First-principles data

According to r²SCAN+rVV10, an α-In2Se3-type monolayer of In2Se2Te (Se-In-Te-In-Se from the bottom) (lowest form kept from a search in a 1×1 cell, on the polar form's lattice, space group C2) (remark: not checked against measurements; only roughly relaxed, and may have returned to the polar or another known form) has an energy relative to the polar form of -52.00 meV per 5-atom cell, a magnitude of the electrostatic potential step across it of 0.03 V and a thickness between its outer atomic planes of 6.70 Å.
At the HSE06 on r²SCAN+rVV10 geometries level, an α-In2Se3-type monolayer of AlGaSe2Te (Se-Al-Te-Ga-Se from the bottom) (the polar form is the one with its fourfold metal below, in the reversed form with its fourfold metal above, on the polar form's lattice) (remark: not checked against measurements; the polar form is unstable) shows an energy relative to the polar form of -397.00 meV per 5-atom cell and an electrostatic potential step (vacuum above minus below) of 1.466 V.
At the GGA-PBEsol level, α-In2Se3-type AlGaSSe2 monolayer, atomic planes Se/Al/S/Ga/Se from bottom to top (the polar form is the one with its fourfold metal below, in the reversed form with its fourfold metal above, on the polar form's lattice) (remark: not checked against measurements) shows an energy relative to the polar form of -375.90 meV per 5-atom cell and an electrostatic potential step (vacuum above minus below) of 1.830 V.
According to DFT-LDA, 1L In2SeTe2 (α-In2Se3 prototype, bottom→top Se-In-Te-In-Te) (the polar form is the one with its fourfold metal below, in a form with sixfold metals and the middle anion off-centre, on the polar form's lattice) (remark: not checked against measurements; rough, as the gap is nearly or fully closed; the gap closes away from the polar form, so it's sensitive to the k-mesh) has an energy relative to the polar form of -41.01 meV per 5-atom cell.
According to r²SCAN+rVV10, α-In2Se3-type AlInSSe2 monolayer, atomic planes Se/Al/S/In/Se from bottom to top (the polar form is the one with its fourfold metal below, in a form with sixfold metals and the middle anion centred (AbCaB), on its own relaxed lattice) (remark: not checked against measurements) has an energy relative to the polar form of 447.00 meV per 5-atom cell.
According to r²SCAN+rVV10, an α-In2Se3-type monolayer of Ga2SeTe2 (Te-Ga-Se-Ga-Te from the bottom) (in a form that is polar, but stacked as AbBaC, on its own relaxed lattice) (remark: not checked against measurements; the gap closes away from the polar form, so it's sensitive to the k-mesh; the polar form has no barrier to reversal) has an energy relative to the polar form of 20.28 meV per 5-atom cell.